AgInTe3Zn (space group Cm) was studied in the study of doping limits (r2SCAN+rVV10, against HSE06's band edges), where its EC − EF at the n-type doping limit equals 0.35 eV, its VBM-referenced Fermi energy at the hole-doping limit equals -0.04 eV and its lesser of the p-type doping limit above EV and the n-type doping limit below EC equals -0.04 eV.
Nb3Be3C (space group Fd-3m) was studied in r²SCAN, where its formation energy per atom equals -0.27 eV per atom.
In32P31S (space group P-43m) was studied in r2SCAN+rVV10, where its shear modulus equals 29 GPa and its elastic modulus (E) equals 75 GPa.
La3Pd2Al9 (space group Imm2) was studied in r²SCAN, where its total magnetic moment per atom equals 0.00 Bohr magnetons per atom.
In4PSb3 (space group Pmm2) was studied in the study of doping limits (r2SCAN+rVV10, against HSE06's band edges), where its EC − EF at the n-type doping limit equals -0.82 eV and its VBM-referenced Fermi energy at the hole-doping limit equals -0.60 eV.
IrSeSn (space group P21/c) was studied in r²SCAN, where its formation energy per atom equals -0.46 eV per atom.
Mg4SSe3 (space group R3m) was studied in r2SCAN+rVV10, where its hole polaron level above the VBM equals 0.57 eV and its self-trapping energy of the hole polaron equals 0.16 eV.
Within r2SCAN+U, the (01-12) surface of Al4V2O9 (space group P-3c1) (remark: with the H2O split) is found to have an adsorption energy E_ads of H2O on a surface metal or metalloid cation of -1.58 eV and an E_ads(CO) − E_ads(H2O) on a metal or metalloid ion of 0.61 eV.